1. beta-Ga2O3, vacancy on the Ga sublattice next to a F atom occupying an O lattice site, Ga site: 4-fold O coordination, mean distance 1.84 Å, O site: 3-fold Ga coordination, mean distance 1.91 Å, net moment 3 μB (q = +1) and 2 μB (q = 0), metastable geometry for q = 0: DD-r2SCAN + one-dimensional multiphonon theory with HSE06 coupling (remark: the spin is unsure; from an extrapolated curve; other routes probably dominate; such values missed their lab check badly, and real capture can be far faster) electron-capture cross section of the +1 charge state at room temperature, direct multiphonon process 1.1e-22 cm²
2. monoclinic HfO2, W atom occupying a Hf lattice site next to a Si atom occupying a Hf lattice site, spin-polarized, total moment 1 μB at charge state +1 and 2 μB at charge state 0, not the lowest-energy structure but a metastable one at charge state +1: r2SCAN + one-dimensional multiphonon theory with HSE06 coupling (remark: the carrier changes its orbital on the way; the host also self-traps holes; from an extrapolated curve; other routes probably dominate; such values missed their lab check badly, and real capture can be far faster) σp (direct multiphonon, 300 K, q = 0) 4.2e-24 cm²